Formula	Symmetry	Functional	Bulk modulus [GPa]
NbPS	Immm	r2SCAN	150
Zn8(ClO4)(NO3)15	R3	r2SCAN+rVV10	18
GdOs2B2	Fddd	PBE	197
anti-Ruddlesden-Popper Ca4Sb2O	I4/mmm	r2SCAN+rVV10	55
LuCo3B2	P6/mmm	r2SCAN	222
Ba2LaNbO6	C2/m	r2SCAN	130
LaCoGe	P4/nmm	PBE	60
Cs2Ag2ZrTe4	C222	r2SCAN	20
Na4SnS4	P-421c	r2SCAN	26
LaB2C2	P4/mbm	r2SCAN+rVV10	172
GdRhPb	P-62m	r2SCAN	104
VRe	Pm-3m	r2SCAN	305